According to optB86b-vdW on r2SCAN geometries, Ir diffusing by the vacancy mechanism in Ti₅Si₃ (space group P6₃/mcm) (at a Ti lattice site with a paired Ti vacancy, rich limits bounded by the pure elements or by spontaneously forming vacancies, no competing compounds included) (remark: the same calculation in r2SCAN missed its lab check; diffusion in real samples may be far faster) has a Q with thermal equilibrium vacancies (Ti-rich limit) of 5.45 eV and a Q with thermal equilibrium vacancies (Si-rich limit) of 4.20 eV.
At the rev-vdW-DF2 level, a single silicon adatom on a bare RuAl(110) surface (remark: not checked against measurements) shows an adatom adsorption energy E_ads (gas-phase atom as zero, negative if bound) of -5.683 eV.
At the DFT (r2SCAN) level, an In atom (bonded to 6 O; to 5 O without the defect; 2.74 Å from the defect) at an O vacancy with two H 2.2 and 4.7 Å away (charge +2; as one H on metal and a hydroxyl; the missing O was bonded to 2 In, 1 Ga and 1 Zn; the metals nearest to the vacant site are Zn at 2.0 Å, Ga at 2.1 Å, In at 2.5 Å, In at 2.9 Å and Ga at 3.2 Å) in amorphous InGaZnO_x (In/Ga/Zn molar ratio 1/2/1) (remark: not checked against measurements; a learned potential made the glass; without the cell's charged background, about 0.2 eV higher per unit of positive charge; with the core hole its sign may differ) shows an In 1s binding energy shift without final-state effects, relative to the In average in the defect-free film of 0.65 eV and an initial-state In 1s core-level binding energy shift relative to the same atom in the defect-free structure of 0.69 eV.
At the PBE0-D3(BJ) on r2SCAN+rVV10 geometries level, the reaction Ti-O + H2 → Ti-H + H-O of one molecule with one Ti-O bond in amorphous SrTiO3 (at one 1.84 Å bond picked for a low product, with the attacked Ti bonded to 5 O, and the leaving O to 1 Ti and 4 Sr at angles of 89°, 95°, 105° and 159° to the bond) (remark: the same calculation in r2SCAN+rVV10 missed its lab check on reaction energies; a learned potential made the glass; other bonds change too; the search is unsure in glasses with a metal; reducing the cations instead may be far more favourable; the attacked bond doesn't fully break) shows an energy of reaction from the separated gas molecule and glass, negative when energetically favored of -0.10 eV.
At the DD-PBE0 on HSE06 geometries level, a Ga_{Zr} center in monoclinic ZrO₂ (charge 0, spin 1/2, about C1 symmetry, nucleus: Zr with 7 O at 2.03 to 2.28 Å, 2.28 Å from the atom with the most spin) (remark: a lower, rearranged state exists) shows a local spin population from Voronoi analysis of -0.011 electrons.
According to dielectric-dependent r2SCAN hybrid on r2SCAN geometries, C on P's site at the Ga core of the Lomer edge dislocation in GaP (space group F-43m) (Burgers vector 1/2⟨110⟩, line along ⟨110⟩, glide plane (001), core structure: 5/7 ring, one defect per 15.4 Å of line) (remark: the same calculation in r2SCAN missed its lab check in Si; includes the potential of a charged line, which depends on the cell; the crystal between the cell's cores is strongly sheared) has a binding energy to the dislocation in charge state -1 (positive = attractive) of 0.23 eV.
At the HISS + one-dimensional multiphonon theory with HSE06 coupling level, the Si_{Al}-Va_{N} associate in AlN (spin-polarized, total moment 0 μB at charge state +2 and 1 μB at charge state +1) (remark: the pair isn't bound at some charges; from an extrapolated curve; other routes probably dominate; such values missed their lab check badly, and real capture can be far faster) shows a direct NMP electron capture cross section, 300 K, charge state +2 of 2.6e-21 cm².
According to HSE06 on r2SCAN+rVV10 geometries, a bilayer of GaSe-type Ga2SeTe (Te-Ga-Ga-Se from the bottom) on ZrSe2 in AbC BaaB stacking (stacking written from the bottom layer up, anion sites capitalized, lattice mismatch fully accommodated by strain) (remark: not checked against measurements) has a VBM at Γ relative to the vacuum level above of -5.651 eV, a VBM weight on layer 1 from the bottom of 0.00 %, a VBM weight on layer 2 from the bottom of 100 %, a M-point conduction-band minimum (CBM) measured from the upper-surface vacuum level of -5.284 eV, a contribution of layer 1 from the bottom to the conduction band minimum of 99 % and a contribution of layer 2 from the bottom to the conduction band minimum of 1 %.
At the LDA on r2SCAN+rVV10 geometries level, a free-standing (001) film of 6 cation layers cut from polar orthorhombic (Pca21) ZrO2 (polar axis c, 1×2 cell, with 2 × (OH⁻ added on the positive face and H⁺ added on the negative face), doped with 1 Nb for Zr and 1 N for O per 53 Å² cell, dopants in the outermost cation layer at the polarization's negative face) (remark: the same calculation in r2SCAN+rVV10 missed its lab check) shows a segregation energy relative to the film centre, negative if favourable of -1.086 eV per Nb.
At the transition-state theory on RPBE//r2SCAN+rVV10 level, the reaction PH3(g) + Cl* → PH2* + HCl(g) (exchange with a surface group; the molecule's H atom bonds to the surface group's Cl atom, and the rest of the molecule stays on the surface) at a surface Ga atom on otherwise clean GaAs(001)–c(4 × 4)-α (H adsorbed on an adjacent As atom, dimer at the centre of its block, A = 1.28 nm²) (remark: not checked against measurements; the barrier may be largely the molecule's release from another site) shows a log10 of the gas-surface reaction rate in s⁻¹ per free site at a reactant gas pressure of 1 Torr and 400 °C of -6.4, a log10 of the gas-surface reaction rate in s⁻¹ per free site at a reactant gas pressure of 1 Torr and 550 °C of -4.5, a log10 of the gas-surface reaction rate in s⁻¹ per free site at a reactant gas pressure of 1 Torr and 700 °C of -3.2, a log10(k/s⁻¹) from the adsorbed state at 400 °C of 2.0 and a log10(k/s⁻¹) from the adsorbed state at 550 °C of 4.0.
According to PBE0-D3(BJ)/SMD//B3LYP-D4 with no outer waters and a literature proton hydration energy, the loss of H⁺ from the neutral complex [Pd(SO₄)(H₂O)₃] to give [Pd(SO₄)(OH)(H₂O)₂]⁻ in water (ligand, in any protonation state: sulfate) (remark: the same calculation in ωB97M-V/SMD missed its lab check; the method's mean absolute error on like measurements is 4.1 log units) has an acid dissociation constant (pKa) at 25 °C of 4.6.
At the r2SCAN+rVV10 + harmonic transition-state theory on rescaled r2SCAN geometries and vibrations level, diffusion of interstitial N in Os (space group P6₃/mmc) (in the direction of most rapid transport, [001]) (remark: the same calculation in r2SCAN missed its lab check on diffusivities; reaching this path from the most stable site may cost more) shows a log10 of the diffusion coefficient in m²/s at 100 °C of -22.3, a log10 of the diffusion coefficient in m²/s at 400 °C of -15.2, a log10 of the diffusion coefficient in m²/s at 800 °C of -11.9, an Arrhenius activation energy E_a of diffusion at 400 °C of 1.18 eV and a log10 D_0 (D_0 in m²/s, T = 400 °C) of -6.4.